monoclinic NiO₄W, Ni-site Al, substitution level 1/4 / hybrid DFT (HSE06) (remark: not the ground state; doubtful: it includes the strain energy of another functional's geometry) / ΔE_sub -2.26 eV
hexagonal CuIn (space group P6₃/mmc), In-site Ge, substitution level 1/12 / hybrid DFT (HSE06) (remark: doubtful: a reported test of magnetic order or of stability may not show what is said of it) / ΔE_sub 0.36 eV
monoclinic AsPd₂PtSr (space group C2/m), Sr-site Y, substitution level 1/6 / hybrid DFT (HSE06) / ΔE_sub -0.86 eV
SiO2 (space group P1), Se substituting for O (site 8 of 8), 1 in 40 / DFT (r2SCAN) (remark: doubtful: the cell isn't fully relaxed) / ΔE_sub 4.37 eV
orthorhombic Ag₂S₄SnTi (space group Pmn2₁), Sn-site Li, substitution level 1/4 / hybrid DFT (HSE06) (remark: doubtful: it includes the strain energy of another functional's geometry) / ΔE_sub -1.29 eV
Na2SrThTe4 (space group P2/m), Cl substituting for Te (next to 3 Na, 1 Sr and 2 Th), 1 in 16 / hybrid DFT (HSE06) / ΔE_sub -0.28 eV
monoclinic Al₆Ir₅ (space group C2/m), Al-site Zn (12-fold site), substitution level 1/18 / hybrid DFT (HSE06) (remark: doubtful: it includes the strain energy of another functional's geometry) / ΔE_sub 1.23 eV
YSc2AlO6 (space group R3), In substituting for Al, 1 in 4 / DFT-PBEsol / ΔE_sub 3.46 eV
tetragonal FeMnSi₂ (space group P4/mmm), Fe-site Ru, substitution level 1/8 / r2SCAN+rVV10 / ΔE_sub -0.44 eV
tetragonal Cu₂S₄SnZn (space group I4̄2m), Zn-site Se, substitution level 1/4 / DFT (r2SCAN) / ΔE_sub 3.68 eV
fluorite-type CoSi₂, Co-site As, substitution level 1/8 / MACE-MPA-0 (machine-learned potential) / ΔE_sub 3.64 eV
PtS (space group P42/mmc), Sn substituting for Pt, 1 in 16 / BEEF-vdW / ΔE_sub 0.54 eV
tetragonal GeRhZr₄ (space group I422), Ge-site Sb, substitution level 1/4 / PET-OMat-S (machine-learned potential) / ΔE_sub 0.57 eV
NiTl2OsO6 (space group Fm-3m), In substituting for Ni, 1 in 4 / DFT-PBEsol (remark: not the ground state; doubtful) / ΔE_sub -2.22 eV
tetragonal In₃PtY₄ (space group P4/mmm), Pt-site Au, substitution level 1/4 / DFT (r2SCAN) (remark: doubtful) / ΔE_sub 0.65 eV
CdZn3Se4 (space group Cm), B substituting for Zn (site 1 of 3), 1 in 12 / DFT-PBEsol / ΔE_sub 3.18 eV
double perovskite Ba₂IrLuO₆, Ir-site Pb, substitution level 1/4 / MACE-MPA-0 (machine-learned potential) / ΔE_sub 0.39 eV
rhombohedral Pt₃SnSr₂ (space group R3̄m), Sr-site La, substitution level 1/8 / DFT (r2SCAN) / ΔE_sub -0.49 eV
Ca3Sn2O7 (space group Cmc21), N substituting for O (next to 2 Ca and 2 Sn), 1 in 14 / rSCAN (remark: doubtful: it includes the strain energy of another functional's geometry) / ΔE_sub 5.13 eV
Ca2Zn4GeSi3 (space group C222), As substituting for Si (5-fold site), 1 in 9 / PET-OMat-S (machine-learned potential) / ΔE_sub -0.40 eV
orthorhombic AuGa₂LaPt (space group Cmme), Pt-site Ni, substitution level 1/6 / DFT (r2SCAN) / ΔE_sub 1.35 eV
rhombohedral Ca₂O₆TeZn (space group R3), Ca-site Sc (site 1 of 2), substitution level 1/6 / DFT-PBEsol / ΔE_sub -0.46 eV
NbW4Mo (space group C2/m), Zr substituting for W (next to 2 Mo, 1 Nb and 5 W), 1 in 24 / DFT (r2SCAN) / ΔE_sub 0.42 eV
chalcopyrite MgSiP2 (space group I-42d), Sc substituting for Mg, 1 in 16 / DFT (r2SCAN) / ΔE_sub 0.23 eV
monoclinic Ge₂NiSi₂Ti₃ (space group Pm), Ti-site vanadium (6-fold site), substitution level 1/12 / hybrid DFT (HSE06) / ΔE_sub 0.39 eV
Pt7Cu (space group Fm-3m), Fe substituting for Cu, 1 in 4 / hybrid DFT (HSE06) (remark: doubtful) / ΔE_sub -1.47 eV
orthorhombic CaGe₂O₅ (space group Pbam), Ge-site Se (6-fold site), substitution level 1/8 / DFT (r2SCAN) / ΔE_sub 4.72 eV
tetragonal Al₄Cu₃La₂Pd (space group P4̄m2), Al-site Sn (site 1 of 3), substitution level 1/16 / DFT-PBEsol / ΔE_sub -0.29 eV
tetragonal AuLa₂LiO₂Te₂ (space group P4̄m2), O-site N (site 2 of 2), substitution level 1/8 / r2SCAN+D3(BJ) / ΔE_sub 4.57 eV
tetragonal Ba₂In₃SnZn₄ (space group P4̄m2), Zn-site Al (site 2 of 3), substitution level 1/16 / WC (remark: doubtful: it includes the strain energy of another functional's geometry) / ΔE_sub -0.25 eV
triclinic K₂O₂Pb (space group P1̄), O-site F (site 1 of 4), substitution level 1/16 / SevenNet-0 (machine-learned potential) / ΔE_sub -1.81 eV
rhombohedral CoFe₃Nb₂ (space group R3̄m), Co-site Mn, substitution level 1/4 / DFT-PBEsol / ΔE_sub 0.10 eV